We ran r2SCAN on ScMo3 (Immm) and found that its wavelength (dip in reflectance) is 400 nm and its reflectance (dip in reflectance) is 55 %.